{"compound": "wurtzite GaN", "space_group": "P63mc", "system": "Fe on Ga's site next to Zn on Ga's site, charge -1, spin 5/2, about Cs symmetry, nucleus: Ga with 4 N at 1.94 to 1.95 Å, 3.19 Å from the atom with the most spin, mean of 2 alike, the lower in isotropic coupling's size of 2 such", "method": "r2SCAN on HSE06 geometries", "nuclear quadrupole coupling constant (NQCC) of gallium-69 [MHz]": -1.88, "Voronoi spin population of the atom [electrons]": 0.009}